Computed values

orthorhombic ordered Ba0.75Sr0.25(001) slab [Cmcm], thickness t = 13.7 Å by DFT-HSE06 -> work function 2.4 eV
rhombohedral Mg2PbMnO6 [R3] by DFT-r2SCAN -> net magnetic moment 0.3 μB per atom